DFT results

compound; case; functional; remark; ¹⁷O nuclear quadrupole coupling e²Qq/h [MHz]; spin-up minus spin-down electron count in the atom's Voronoi cell [electrons]
baddeleyite (ZrO2); F–Sr defect pair (F_O–Sr_Zr), charge 0, spin 1/2, on the O site with 3 Zr at a mean 2.09 Å, about C1 symmetry, nucleus: O with 2 Zr at 2.05 to 2.12 Å, 1 O at 2.09 Å and 1 Sr at 2.38 Å, with the most spin; r2SCAN on HSE06 geometries; this charge is never the stable one; -8.35; 0.529